| compound | case | theory | remark | result |
|---|---|---|---|---|
| hydroxylated ZrO2(-111) in the monoclinic phase, with 4.5 bridging OH/nm² | reaction O-H* + HfCl4 → O-HfCl3* + HCl at a full inhibitor layer of butanal (bound by butanal + H* → C4H9O*; 3.0 per nm²), 1.33 nm² cell | ωB97M-V//r2SCAN+rVV10 | not checked against measurements; a lower path may exist; from a constrained structure, not a true saddle; the top may be a constrained point on the way into the layer | transition-state energy relative to the separated reactants -0.21 eV; change in transition-state energy on inhibition, inhibited minus uninhibited, most favourable site on each surface 2.20 eV |
| amorphous SiO2 with 1.4 free OH per nm² | one impact of a neutral 5 eV H atom, incident along the normal, aimed at a point 0.1 Å from the highest Si atom, on a line that passes 1.28 Å from O at the top and 1.96 Å from H 0.1 Å above the top, slab at 0 K, depths below the host's highest atom, negative above it | r2SCAN molecular dynamics | one trajectory, not a mean; a learned potential made the glass | depth of the incident particle at 13 fs -0.73 angstrom; depth of the incident particle at 15.2 fs -1.26 angstrom; depth of the incident particle at 17.3 fs -1.80 angstrom |